Computed values

[HISS+SOC] NaNbSe2 in P-6m2: elastic stiffness c33 = 134.9 GPa, elastic stiffness c44 = 26.78 GPa, isotropic Poisson ratio (VRH) = 0.261, speed of sound (longitudinal, polycrystalline) = 4.735 km/s, polycrystalline transverse sound velocity = 2.693 km/s, Debye temperature derived from elastic moduli = 327.4 K
[rev-vdW-DF2] InGaS3 in Cmc21, -0.5% uniaxial strain along [001]: cell volume per atom = 22.5 Å³ per atom
[PBEsol+DMFT] NiAg2Cu2Al5 in Cm: largest screened d-shell local moment in the paramagnetic phase = 0.000 μB, largest unscreened (instantaneous) d-shell local moment = 0.927 μB, quasiparticle mass renormalization = 1.027
[rSCAN] ScV2 in P6/mmm, +2% biaxial strain in the (0001) plane (remark: doubtful): energy relative to the unstrained structure = 10.66 meV/atom
[HSE06] MgAu2F8 in I422: calculated band-gap energy = 3.89 eV
[r2SCAN] Mg2In3MnS8 in R-3m: net magnetization = 0.29 Bohr magnetons per atom
[PBEsol] CaTlInPbCl6 in R3: calculated lowest direct band-gap energy E_dir = 3.272 eV
[r2SCAN] PbCdS2 in P3m1, on the lattice of PbCdSe2 (remark: doubtful): hole effective mass (harmonic mean over directions) = 0.910 m_e
[LDA+SOC] Au5Ag4Bi in P3m1 (remark: doubtful: it includes the strain energy of another functional's geometry): formation energy from the elements = 0.23 eV/atom
[r2SCAN] Zr2Ni2Cu in C2/c: ⟨d⟩ from the Ni site to its 10 NNs = 2.642 Å
[SevenNet-0 (machine-learned potential)] InP3N4 in Cm (remark: doubtful: it relaxed to a cell whose proportions differ from the given one's by over 8%): formation energy from the elements = 0.01 eV/atom
[r2SCAN] Cr4TlGa in P4/nmm (remark: doubtful: the cells may be in different spin or electronic states, so their differences needn't come from the stated change): cell volume per atom = 14.5 Å³ per atom